When rhombohedral ordered LiMg0.5Hg0.5N (space group R3m) is calculated with r²SCANh, the calculated E_g is 0.39 eV.
We ran HSE06 hybrid DFT on hexagonal potassium phosphide (space group P63/mmc) and found that its calculated direct gap E_g,dir is 0.891 eV.